formula & symmetry & functional & E$_f$ [eV atom⁻¹] \\
\hline
Pb$_3$SiC & No. 8 & PBEsol & 0.77 \\